DFT results

We ran rev-vdW-DF2 on the elementary step *Al(CH$_{3}$CH(CH$_{2}$)CH$_{3}$)3Cl → *Al(CH$_{3}$CH(CH$_{2}$)CH$_{3}$)3 + *Cl over the Al-terminated Al$_{3}$Ti (110) facet (remark: this method puts whole depositions too far uphill) and found that its energy change of the surface reaction, each species adsorbed on its own is 0.08 eV.

We ran DLPNO-CCSD(T)/CBS//B3LYP-D4 plus ωB97M-V/SMD solvation on the oxidation of the Si–H bond in SiHF$_{2}$-H by peracetic acid in aqueous solution (stepwise oxidation mechanism, 3 additional explicit waters, etchant concentration 1 mol/L) (remark: this method missed its lab check; the change with temperature is unreliable) and found that its log10 of the Eyring rate constant per bond (s⁻¹) at 80 °C and 1 M etchant is 0.3.

We ran r²SCAN ΔSCF on r²SCAN+rVV10 geometries on a C atom (bonded to H, O and C) of intact adsorbed MeCHO on adsorbate-free Cu (111) facet (areal coverage of 1.14 per square nanometer) and found that its BE(C 1s) relative to the Fermi edge with single-line experimental calibration is 285.87 eV.

We ran r²SCAN+rVV10 on the reaction [C2H3O2]* + RuCp2 → C5H5* + [C2H3O2]Ru(C5H5) (RuCp2 = bis(cyclopentadienyl)ruthenium) at a full inhibitor layer of acetic acid (bound by AcOH + OH* → C2H3O2* + H2O; 0.7 per nm²) on methylated amorphous SiO2 (a model of SiOCH), with 2.8 Si-CH3 and 1.4 OH per nm² (1.45 nm² cell) (remark: not checked against measurements; a higher saddle may lie on the way; from a constrained structure, not a true saddle; one patch of a glass that a learned potential made; the slab may have a lower form) and found that its ΔE$_{TS}$ (vs. separated reactants) is 3.04 eV and its activation barrier from the adsorbed state is 3.61 eV.

When the reaction Si-N + H2 → Si-H + H-N of one molecule with one Si-N bond in amorphous phase of Si$_{3}$N$_{4}$ (bond selected as typical, Si–N distance 1.74 Å, first shell of 4 N for the attacked Si and 3 Si for the leaving N, Si–N–Si angles involving the bond 109°, 130°) is calculated with r²SCAN+rVV10 (remark: not checked against measurements; a learned potential made the glass), the relative energy ΔE of the reactant complex (free gas + empty glass = 0) is 0.68 eV.

We ran DFT (r2SCAN) on the Mg-on-Mo substitutional defect at a C11b MoSi$_{2}$ (112)/[1-10] symmetric tilt boundary (GB solute coverage = 1.22 atoms nm⁻²) (remark: not checked against measurements) and found that its ΔE$_{seg}$, most stable site, referenced to the like site in bulk MoSi$_{2}$ (negative for binding) is -1.42 eV.

We ran rev-vdW-DF2 on AlBrI$_{2}$/γ-TiAl(110) (Al-terminated) (remark: some starts fell apart, so it may be short-lived) and found that its zero-point energy change on adsorption (ΔZPE) is 0 eV, its net Bader charge of the adsorbate is -1.25 e, its adsorbate-induced work function change, one adsorbate per 1.37 nm² is 0.43 eV and its harmonic ν$_{max}$ of the adsorbate is 282 cm-1.

We ran rev-vdW-DF2 on the band of the O-H stretch of OH bonded to two Al (the higher in wavenumber of 2 such; 2 modes per cell) at the reacting site before the step O-H* + MoOCl4 → O-MoOCl3* + HCl on hydroxyl-terminated α-Al$_{2}$O$_{3}$(0001) (15.3 μ-OH/nm²) (A$_{cell}$ = 1.4 nm²) (remark: not checked against measurements) and found that its I$_{IR}$ per cell (E ⊥ surface) is 21 km/mol.

We ran harmonic transition-state theory on optB88-vdW//rev-vdW-DF2 on breakdown of Ti(NH$_{3}$)Br$_{4}$ already adsorbed on N/Ti-terminated TiN(100) into TiBr$_{4}$* and NH$_{3}$* (remark: the same calculation in rev-vdW-DF2 missed its lab check on barriers; a lower minimum than the products' lies just after the saddle; only an estimate, as no saddle converged) and found that its log10 of the reverse rate coefficient in s⁻¹ per surface site at 300 °C, for unit coverages of the reacting species is 8.1.

When the chlorine–gallium neutral-atom pair in isolation (zero of energy at infinitely separated atoms, lowest electronic state obtained) is calculated with scalar-relativistic ωB97M-V (remark: not checked against measurements), the interaction potential at an internuclear distance of 1.8 Å is -3.035 eV and the interaction potential at an internuclear distance of 2 Å is -4.510 eV.

When the Na$_{Ga}$ defect in wurtzite GaN (charge -1, spin 1/2, about Cs symmetry, nucleus: Na with 4 N at 2.19 to 2.26 Å, part of the defect, 2.26 Å from the atom with the most spin) is calculated with r²SCAN on HSE06 geometries (remark: the isotropic part lacks core polarization), the isotropic part of the sodium-23 hyperfine tensor is -19.5 MHz and the b(²³Na) [A∥ = a + 2b] is 10.3 MHz.

When Cl at the coincidence interface of Rh(111) with TiN(001) (one solute atom per 1.00 nm², matched at 16:11 surface cells, rotated by 4.3°, TiN strained by 2.4% and -0.8%) is calculated with DFT (r2SCAN) (remark: not checked against measurements; an idealized interface, with no sites tried inside the TiN; the host has moments that may be an artifact), the E$_{seg}$^FS, solute from a bulk substitutional site in Rh to the Rh fracture surface (negative = binding) is -5.00 eV.